Computed values

optB88-vdW//rev-vdW-DF2 gives the surface reaction RuO3_ads → RuO2_ads + O_ads on single-crystal Ru(10-15) (remark: the same calculation in rev-vdW-DF2 missed its lab check; the barrier may be too low, as DFT didn't follow the whole path) an activation barrier from the adsorbed reactant of 0.16 eV and an energy of the transition state relative to the gas-phase reactant of -6.15 eV.
PBEsol ΔSCF on r2SCAN geometries predicts that a substitutional Sn impurity at the In site paired with a substitutional Al impurity at the Ga site in monoclinic InGaZnO4 (indium gallium zinc oxide) (P2/m, no. 10) (Ga and Zn ordered in rows, charge +1, on the In site with 6 O at 2.17 to 2.23 Å, atom: O with 1 Al at 1.94 Å, 1 Sn at 2.13 Å and 2 In at 2.27 Å, 1.9 Å from the defect) (remark: such values missed their lab check) has a core-level O 1s binding-energy shift (relative to the same site in the perfect crystal) of 0.51 eV and a core-level O 1s binding-energy shift (relative to the mean over O's sites in the perfect crystal) of 0.39 eV.
DFT-HSE06 gives vacant O site near the boundary between non-crystalline SiO2 and non-crystalline InGaZnO4 (distance to interface 2 = 0.7 Å, in a-InGaZnO4, nearest neighbors 1 × In, 1 × Si, 1 × Zn) (remark: one site in one model; one charge is only metastable; the glass itself may hold the carrier; this method missed its lab check; includes rebonding) a vertical level above valence band of amorphous InGaZnO4 (charge 0 to +1) of 0.95 eV, a relaxation energy after the vertical transition (charge 0 to +1) of 2.01 eV and a mass-weighted displacement ΔQ between the charge states (+1/0) of 12.6 amu^½ Å.
ωB97X-D3(BJ) gives gaseous GeH2Me⁺ (singlet, cation of: dihydrido(methyl)germanium) a Ge-H distance (center to ligand) of 1.521 Å, a Ge-C distance of 1.897 Å, a smallest C-Ge-H angle of 121 degrees, a largest C-Ge-H angle of 122 degrees and a H-Ge-H angle of 117 degrees.
DFT-r2SCAN predicts that the Σ17 (530)[001] symmetric tilt grain boundary in bcc Ta has a radius of the largest interstitial hole, to the nearest nucleus of 2.10 Å.
HSE06 (relaxed in HSE06) gives F_O in amorphous In-Zn oxide (In:Zn = 1:3) (averaged over sites, EF = CBM, ½F2 and ½O2 references) (remark: a learned potential made the glass; not checked against measurements; some sites trap no further electrons) a formation energy (charge +1) of -1.08 eV.
scalar-relativistic r2SCAN predicts that an isolated system of one neutral selenium atom and one neutral tellurium atom (lowest-energy electronic solution found) has an energy of the next electron configuration found above the lowest (0.7 Å apart) of 0.70 eV.
HSE06 on r2SCAN geometries predicts that a Zn atom (bonded to 5 O; 3.99 Å from the defect) at an O vacancy holding one H (charge -1; as H on metal; the missing O was bonded to 2 Ga and 2 Zn; nearest metals Ga at 1.3 Å, Zn at 1.8 Å, Zn at 2.1 Å, Zn at 3.2 Å and Zn at 3.4 Å) in a-Ga-Zn-O (cation ratio Ga:Zn = 1:1) (remark: such values missed their lab check; a learned potential made the glass; metals trap two of the electrons, and in HSE06 such forms are almost never as stable as charge +1) has a quadrupole coupling C_Q of ⁶⁷Zn of 15.6 MHz.
HSE06-D3//r2SCAN+rVV10 predicts that 1,3-dimethylimidazol-2-ylidene adsorbed on β-Si3N4(0001) with 6.0 F and 6.0 NH per nm² (coverage 0.67 per nm², intact) (remark: not checked against measurements) has an adsorption energy (negative if bound) of -0.63 eV.
PBE0-D3(BJ)//ωB97X-D3(BJ) predicts that the gas-phase dissociative ionization e⁻ + HfCp(NH2)2 → HfCp(NH2) + NH2⁺ + 2 e⁻ (remark: not checked against measurements) has a thermochemical threshold energy at 0 K of 15.48 eV.
r2SCAN ΔSCF predicts that H in an interstitial position paired with a substitutional O impurity at the As site in zinc-blende GaAs (charge 0, atom: Ga with 1 O at 1.99 Å and 3 As at 2.44 to 2.52 Å, 2.0 Å from the defect) (remark: such values missed their lab check, which had only other elements; one k-point can split like atoms by about 0.3 eV) has an initial-state part of the Ga 2p shift (relative to the perfect crystal) of 0.20 eV and a final-state (screening) part of the Ga 2p shift (relative to the perfect crystal) of 0.19 eV.
HSE06 (relaxed in HSE06) predicts that V_O in a-In-Ga-Zn-O (In:Ga:Zn = 5:1:6) (162-atom model no. 2) (remark: a learned potential made the glass; not checked against measurements; corrected for the glass's own relaxation) has a long-range migration barrier from the deepest site (charge +2) of 1.58 eV.
RPBE predicts that a single vacancy paired with a substitutional Ge impurity in fcc Cu (most stable configuration on the diffusion path) (remark: a rival form or path lies close; the same calculation in PBEsol missed its lab check) has a relaxation volume of -0.9 Å³.
r2SCAN ΔSCF gives a Hf atom (bonded to 7 O at 2.17 to 2.32 Å and 1 N at 2.39 Å; 2.7 Å into the amorphous HfO2 from the electrode's outer plane) in a stack of metal-insulator-metal stack (amorphous HfO2, TaN(001) electrodes) (remark: atoms' shifts narrowly missed their lab check; one small model of the interface; the oxide's binding energies are probably too high) a difference of the Hf 4f binding energy from that of gaseous HfF4 (the solid's counted from the Fermi level, and the gas's from the vacuum level) of -8.70 eV.
HSE06 on r2SCAN geometries gives an In atom (bonded to 6 O; 3.96 Å from the defect) at an O vacancy (charge 0; the missing O was bonded to 2 In and 2 Zn; nearest metals Zn at 1.6 Å, In at 2.0 Å, Zn at 2.1 Å, In at 2.3 Å and Zn at 3.4 Å) in amorphous In-Zn oxide (In:Zn = 1:1) (remark: such values missed their lab check, which had only other elements; a learned potential made the glass; it may ionize in a larger cell) a quadrupole coupling C_Q of ¹¹⁵In of -162 MHz.
CCSD(T) with measured sublimation enthalpies and rev-vdW-DF2's formation energy of the solid predicts that the reaction Ni(Me-amd)2(g) + 2/3 Si3H8(g) → NiSi2(s) + HMe-amd(g) + CH3NCCH2(g) + CH2NH(g) + 8/3 H2(g) (HMe-amd: N,N'-dimethylacetamidine, Me-amd: N,N'-dimethylacetamidinate) has a reaction enthalpy at 298 K of 0.05 eV.
a collision-limit estimate on r2SCAN-D4//PBE0-D3(BJ) predicts that the gas-phase reaction Ir(hfac)(cod) → Ir(hfac) + cod (cod: 1,5-cyclooctadiene, hfac: hexafluoroacetylacetonato) (remark: not checked against measurements) has a log10 of an upper bound on the high-pressure rate constant in s⁻¹ (200 °C) of -33.8, a log10 of an upper bound on the high-pressure rate constant in s⁻¹ (300 °C) of -24.2 and a log10 of an upper bound on the high-pressure rate constant in s⁻¹ (400 °C) of -17.5.
scalar-relativistic r2SCAN gives an isolated system of one neutral titanium atom and one neutral gold atom (spin treatment: unrestricted, state: lowest found) a net number of unpaired spins (0.3 Å apart) of 3, a net number of unpaired spins (0.35 Å apart) of 3, a net number of unpaired spins (0.4 Å apart) of 1, a net number of unpaired spins (0.45 Å apart) of 1, a net number of unpaired spins (0.5 Å apart) of 3 and a net number of unpaired spins (0.6 Å apart) of 5.
DFT-PBEsol predicts that monoclinic P21/c-phase HfO2 containing Ce on 6.25% of the cation sites, with the dopants filling one cation plane and then the adjacent one, normal to the polar phase's c axis (fully relaxed Hf30Ce2O64 supercell) (remark: not checked against measurements) has a calculated band gap (counting any defect levels) of 2.14 eV.
harmonic transition-state theory on r2SCAN+rVV10//rev-vdW-DF2 predicts that the dissociation step AlH3(N(CH3)3)(ad) → AlH3(ad) + N(CH3)3(ad) on the Rh(111) slab (remark: the same calculation in rev-vdW-DF2 missed its lab check on barriers; it probably has a faster way to split; the slab's lower magnetic state isn't used) has a log10 of the forward rate constant in s⁻¹ (200 °C) of -2.9, a log10 of the forward rate constant in s⁻¹ (300 °C) of -0.1, a log10 of the forward rate constant in s⁻¹ (400 °C) of 1.9, a log10 of the backward rate constant in s⁻¹ (300 °C, per site at unit coverages) of 3.0 and a log10 of the reaction probability per collision from the gas (300 °C) of 0.0.
DFT-PBEsol gives cubic zinc-blende GaN with 16.7% of the cations substituted by Sc (fully relaxed, single Ga40Sc8N48 SQS) (remark: the same calculation in HSE06 missed its lab check) a calculated band gap (counting any defect levels) of 2.19 eV.
r2SCAN + transition-state theory with a kT/h prefactor gives regular network Zn-O bond near the interface of a-InGaZn4O7 with an a-HfO2 overlayer (1.9 Å into the amorphous InGaZn4O7 from interface 2, total charge 0, reaction: among the atoms of Zn-O + HF, a step that breaks Zn-O, Zn-F, O-Hf, Hf-O and O-H and forms Zn-F, O-Hf, O-H and Hf-O) (remark: one path at one site in one model; a more direct path may be much lower; may include a change elsewhere in the stack; an end point may not be fully relaxed; not checked against measurements) a log10 of the zero-point-corrected forward rate per second (at 125 °C) of -2.3, a log10 of the zero-point-corrected forward rate per second (at 400 °C) of 4.1, a log10 of the zero-point-corrected reverse rate per second (at 125 °C) of 2.8 and a log10 of the zero-point-corrected reverse rate per second (at 400 °C) of 7.2.
r2SCAN+rVV10//rev-vdW-DF2 predicts that SiH2F* ⟶ SiH2* + F* at the Si-terminated (011) facet of IrSi (lattice constants b < a < c) (remark: the same calculation in rev-vdW-DF2 missed its lab check; the saddle has no imaginary mode on a rigid slab) has an activation barrier from the adsorbed reactant of 0.36 eV.
HSE06 on r2SCAN+rVV10 geometries predicts that wurtzite GaN co-doped with Zn (4.17% of cation sites) and Si (4.17% of cation sites) (fully relaxed, single Ga44Zn2Si2N48 SQS) (remark: this method missed its lab check) has a calculated band gap (counting any defect levels) of 3.15 eV.
r2SCAN (VASP) predicts that Y_In at the ISF on the (111) plane in cubic InSb (indium antimonide) (F-43m, no. 216) (0 charge state, referenced to the corresponding site in the bulk) (remark: not checked against measurements) has a site energy (0.5 Å from the fault's middle towards the cation face, in hexagonal stacking) of -0.110 eV, a site energy (3.3 Å from the fault's middle towards the anion face, in hexagonal stacking) of -0.067 eV, a site energy (4.3 Å from the fault's middle towards the cation face, in cubic stacking) of -0.052 eV and a site energy (7.1 Å from the fault's middle towards the anion face, in cubic stacking) of 0.011 eV.
r2SCAN on r2SCAN+rVV10 geometries gives an unsupported 6-cation-layer (011) slab cleaved from ferroelectric o-ZrO2 (Pca21) (c-axis polarization, 38 Å² cell, 3 H2O added to each surface, 1 H⁺ relocated from the positively poled to the negatively poled surface) (remark: not checked against measurements) a surface energy (mean of both faces, relative to the crystal and free H2O at 0 K) of -0.13 J/m², an energy relative to the bulk monoclinic (P21/c) phase and free H2O at 0 K of -0.5 meV per cation and an energy of the crystal that it was cut from relative to the bulk monoclinic (P21/c) phase of 50.0 meV per cation.
ωB97M-V without VV10//ωB97X-D3(BJ) predicts that gaseous Zr(OH)3 (name: trihydroxozirconium) has a dipole moment of 0.00 D.
LAK + Boltzmann transport with a constant mean free path predicts that tetragonal LaRuGe3 (lanthanum ruthenium germanide) (I4mm, no. 107) (r2SCAN-relaxed structure) (remark: not checked against measurements) has a transverse orbital magnetoresistance Δρ/ρ (averaged over three axes, with field times mean free path at 100 T nm) of 0.49 %, a transverse orbital magnetoresistance Δρ/ρ (averaged over three axes, with field times mean free path at 1000 T nm) of 25 %, a longitudinal orbital magnetoresistance Δρ/ρ (averaged over three axes, with field times mean free path at 100 T nm) of 0.15 % and a longitudinal orbital magnetoresistance Δρ/ρ (averaged over three axes, with field times mean free path at 1000 T nm) of 6.6 %.
PBEsol + transition-state theory with r2SCAN vibrations predicts that monoclinic Au-Al compound AuAl (P21/m, no. 11) (Al excess of 0.2 at.%, monoclinic cell setting with β = 92°) (remark: the same calculation in r2SCAN missed its lab check on diffusion in compounds; a lower path may exist) has a Arrhenius activation energy at 300 °C of the net-transport (not tracer) diffusivity of Au (along b) of 1.21 eV, a log10 of the net-transport (not tracer) diffusivity of Au in cm²/s at 100 °C (along b) of -20.0, a log10 of the net-transport (not tracer) diffusivity of Au in cm²/s at 300 °C (along b) of -14.6 and a log10 of the net-transport (not tracer) diffusivity of Au in cm²/s at 400 °C (along b) of -13.0.
r2SCAN+rVV10 gives MoF6 adsorbed on a full inhibitor layer of butanethiol (bound by BuSH → C4H9* + S* + ½ H2; 2.7 per nm²) on bare tungsten(110) (1.48 nm² supercell) (remark: not checked against measurements; the inhibitors move aside, over an unknown barrier) a molecular adsorption energy (negative if bound) of -2.29 eV.
HISS gives defect complex of an oxygen vacancy and an added hydrogen atom near the a-HfO2/a-InGa3Zn2O8 heterointerface (1.4 Å into the a-InGa3Zn2O8 from interface 1) (remark: one site in one model; includes a wider rearrangement of the stack; a lower structure may be missing; the passivant doesn't stay bonded at the defect; its depth differs with its charge; not checked against measurements) a binding energy (positive if bound) relative to a free H atom (Fermi level at the VBM of amorphous InGa3Zn2O8) of 6.05 eV and a binding energy (positive if bound) relative to a free H atom (Fermi level at mid-gap of amorphous InGa3Zn2O8) of 4.14 eV.
ωB97M-V//ωB97X-D3(BJ) gives gaseous CH3C(CH2)CHCH (remark: not checked against measurements) an adiabatic ionization energy (the cation is rearranged) of 6.72 eV.